Calculated properties

PtPd2Cu6 (C2/m) by PBEsol → D(E) averaged from about 0.2 eV below to about 0.2 eV above E_F 0.333 states/eV per atom
Fe3Ni5 (R-3m), +1.6% biaxial strain in the (0001) plane by r2SCAN → D(E) averaged from about 0.2 eV below to about 0.2 eV above E_F 0.896 states/eV per atom, degree of spin polarisation around E_F -69.01 %, maximum local spin moment 2.964 μB, E_strained − E_unstrained 6.866 meV per atom, ⟨σ_∥⟩ (tension positive) 5.975 GPa
SrAg6As2 (P4/mmm), at 3 GPa by PBEsol → D(E) averaged from about 0.2 eV below to about 0.2 eV above E_F 0.341 states/eV per atom
Y3TlC (Pm-3m), on the lattice of Sc3TlC by rSCAN → D(E) averaged from about 0.2 eV below to about 0.2 eV above E_F 0.162 states/eV per atom
CuSn2 (Fm-3m), on the lattice of IrSn2 by PBEsol (remark: doubtful) → D(E) averaged from about 0.2 eV below to about 0.2 eV above E_F 0.468 states/eV per atom, Fermi velocity averaged over the Fermi surface 11.06 10⁵ m/s
MnCo (Pm-3m), +4.5% uniaxial strain along [001], other dimensions held by MS1 → D(E) averaged from about 0.2 eV below to about 0.2 eV above E_F 0.749 states/eV per atom, Fermi velocity averaged over the Fermi surface 3.686 10⁵ m/s, degree of spin polarisation around E_F 75.82 %, maximum local spin moment 3.102 μB, E_strained − E_unstrained 18.00 meV per atom, axial stress under uniaxial loading (tensile positive) 11.33 GPa
BaBiO3 (Fm-3m) by rSCAN → D(E) averaged from about 0.2 eV below to about 0.2 eV above E_F 0.140 states/eV per atom
V5Se2S2 (C2/m) by TASK → D(E) averaged from about 0.2 eV below to about 0.2 eV above E_F 0.620 states/eV per atom
bcc Ag, +2.4% uniaxial strain along [001] by r²SCAN+D3(BJ) → D(E) averaged from about 0.2 eV below to about 0.2 eV above E_F 0.266 states/eV per atom, Fermi velocity averaged over the Fermi surface 14.48 10⁵ m/s, axial stress under uniaxial loading (tensile positive) -1.387 GPa
Ti3Co2Au3 (P-62m), at 4 GPa by rMS-RPBEl → D(E) averaged from about 0.2 eV below to about 0.2 eV above E_F 0.693 states/eV per atom
Au2AgSn4 (R-3m), at 1.5 GPa by r2SCAN → D(E) averaged from about 0.2 eV below to about 0.2 eV above E_F 0.377 states/eV per atom
orthorhombic CrB, +3% shear strain between [001] and [100] by HSE06 → D(E) averaged from about 0.2 eV below to about 0.2 eV above E_F 0.415 states/eV per atom, Fermi velocity averaged over the Fermi surface 4.885 10⁵ m/s, E_strained − E_unstrained 7.205 meV per atom, stress in shear 9.554 GPa
Pd3Sn4 (C2/m) by PBEsol → D(E) averaged from about 0.2 eV below to about 0.2 eV above E_F 0.350 states/eV per atom
Pt3Cu4 (R3m), +2% biaxial strain in the (0001) plane, other dimensions held by PBEsol → D(E) averaged from about 0.2 eV below to about 0.2 eV above E_F 0.545 states/eV per atom, E_strained − E_unstrained 16.29 meV per atom, ⟨σ_∥⟩ (tension positive) 9.277 GPa
BaNiBiO6 (P312) by mTASK → D(E) averaged from about 0.2 eV below to about 0.2 eV above E_F 0.770 states/eV per atom, degree of spin polarisation around E_F -99.81 %, maximum local spin moment 0.146 μB
TaPt3 (Pm-3m), -1% biaxial strain in the (110) plane by TM → D(E) averaged from about 0.2 eV below to about 0.2 eV above E_F 1.224 states/eV per atom, Fermi velocity averaged over the Fermi surface 2.563 10⁵ m/s, E_strained − E_unstrained 3.207 meV per atom, ⟨σ_∥⟩ (tension positive) -3.333 GPa
WCu3 (Fm-3m), -3.6% biaxial strain in the (001) plane by rSCAN (remark: doubtful: the average over energy may be far from the value at the Fermi level itself, and can even change the other way) → D(E) averaged from about 0.2 eV below to about 0.2 eV above E_F 0.553 states/eV per atom
Ni2B (I4/mcm) by r2SCAN → D(E) averaged from about 0.2 eV below to about 0.2 eV above E_F 0.585 states/eV per atom
Zr6N (P-31m), -0.5% uniaxial strain along [11-20] by PBEsol → D(E) averaged from about 0.2 eV below to about 0.2 eV above E_F 0.913 states/eV per atom, E_strained − E_unstrained 0.253 meV per atom, axial stress under uniaxial loading (tensile positive) -0.721 GPa
WAu4 (I4/m), -2% uniaxial strain along [100] by LDA (remark: doubtful: the average over energy may be far from the value at the Fermi level itself, and can even change the other way) → D(E) averaged from about 0.2 eV below to about 0.2 eV above E_F 0.959 states/eV per atom
SrIrCo (Imma) by PBEsol → D(E) averaged from about 0.2 eV below to about 0.2 eV above E_F 1.312 states/eV per atom, degree of spin polarisation around E_F -56.20 %, G_Hill 35.19 GPa, isotropic Young's modulus in the Voigt–Reuss–Hill (VRH) scheme 96.06 GPa, maximum local spin moment 1.371 μB, VRH Poisson's ratio 0.365
AuPbBi (P3m1) by TM → D(E) averaged from about 0.2 eV below to about 0.2 eV above E_F 0.436 states/eV per atom, Fermi velocity averaged over the Fermi surface 8.662 10⁵ m/s
Y2FeNiGe4 (Amm2) by HISS → D(E) averaged from about 0.2 eV below to about 0.2 eV above E_F 0.253 states/eV per atom
Cu3BiS4 (P-43m) by PBEsol+D3(BJ) → D(E) averaged from about 0.2 eV below to about 0.2 eV above E_F 0.635 states/eV per atom